Simulation summary

We ran DFT (PBEsol) on NaLiCdSiO4 in Pmm2 and found that its electron effective mass m* is 0.28 m_0.
We ran DFT (PBEsol) on rhombohedral Na₂Li₂Ta₃NbO₁₂ in #146 (remark: doubtful) and found that its electron effective mass m* is 1.01 m_0.
When rhombohedral PbHgTe₂ in #160 is calculated with SCAN, the electron effective mass m* is 0.28 m_0.
When low quartz (SiO₂) is calculated with MS2, the electron effective mass m* is 0.49 m_0. Measurements on SiO2 (amorphous) find an electron mass of 0.5 m_e (film, tunnelling effective mass, thermally grown thin oxide, Fowler-Nordheim tunnelling).
When an isolated sheet of 4H-PbI₂ (1 layer) is calculated with PBEsol+D3(BJ), the electron effective mass m* is 0.27 m_0.
We ran PBE+D3(BJ) on an isolated sheet of trigonal Ga₂TeSe in #156 (3 layers) and found that its electron effective mass m* is 0.13 m_0.
We ran rev-vdW-DF2 on an isolated sheet of monoclinic WMoSeTe₃ in #12 (2 layers) and found that its electron effective mass m* is 1.12 m_0.
We ran DFT-LDA on rhombohedral InAl₃O₆ in #146 and found that its electron effective mass m* is 0.36 m_0.
We ran DFT (PBEsol) on rhombohedral Al₄AsSb₃ in #160 and found that its electron effective mass m* is 0.11 m_0.
When Al5In2GaAs8 in I-4m2 is calculated with DFT (PBEsol), the electron effective mass m* is 0.09 m_0.
When NaCl-type NaBr is calculated with revPBE, the electron effective mass m* is 0.35 m_0.
We ran WC on monoclinic Sc₄In₂GaAlN₈ in #8 (remark: doubtful) and found that its electron effective mass m* is 0.41 m_0.
When monoclinic Sc₂AlIn₃N₆ in #8 is calculated with r2SCAN meta-GGA, the electron effective mass m* is 0.21 m_0.
We ran mBJ on BaSrHf2O6 in I-42m and found that its electron effective mass m* is 0.69 m_0.
We ran PBE+D3(BJ) on SrH4O3 in Pmc21 and found that its electron effective mass m* is 0.48 m_0.
We ran vdW-DF-cx on trigonal Cd₆S₃TeSe₂ in #157 and found that its electron effective mass m* is 0.08 m_0.
We ran DFT (PBEsol) on Cs2SrPbF6 in Fm-3m and found that its electron effective mass m* is 0.87 m_0.
We ran r2SCAN+D3(BJ) on rhombohedral Hf₃S₅Se in #146 and found that its electron effective mass m* is 0.59 m_0.
When BaSrLaRuO6 in R3 is calculated with optB88-vdW (remark: doubtful: the gap is so narrow that the bands may be inverted), the electron effective mass m* is 0.83 m_0.
We ran DFT (PBEsol) on triclinic Zn₄SnSiGe₂N₈ in #1 and found that its electron effective mass m* is 0.19 m_0.
We ran DFT (PBE) on ScInAl2O6 in R3 and found that its electron effective mass m* is 0.40 m_0.
When Na3Ba3BiP2 in P-6 is calculated with DFT (PBEsol), the electron effective mass m* is 0.21 m_0.
We ran DFT (PBE) on rhombohedral GaAlS₃ in #161 and found that its electron effective mass m* is 0.15 m_0.
We ran GLLB-SC on a sheet of Ge2SSe in P21/m (1 layer) and found that its electron effective mass m* is 0.29 m_0.
We ran r2SCAN meta-GGA on cubic Mg₂AlTaO₆ in #225 and found that its electron effective mass m* is 0.34 m_0.
We ran DFT (PBEsol) on orthorhombic GeZnSnO₄ in #74 and found that its electron effective mass m* is 0.97 m_0.
When monoclinic SnGeSi₂O₈ in #6 is calculated with WC, the electron effective mass m* is 0.33 m_0.
We ran rSCAN on cubic Al₄AsP₃ in #215 and found that its electron effective mass m* is 0.30 m_0.
When rhombohedral BiAsSe₂Te in #160 is calculated with DFT-LDA, the electron effective mass m* is 0.11 m_0.
When cubic perovskite CsCdBr3 in Pm-3m is calculated with DFT (PBEsol), the electron effective mass m* is 0.14 m_0.
We ran r2SCAN meta-GGA on tetragonal TeMoO₆ in #103 and found that its electron effective mass m* is 0.39 m_0.
We ran PBE+D3(BJ) on monoclinic PbMg₂I₃Br₃ in #6 and found that its electron effective mass m* is 0.83 m_0.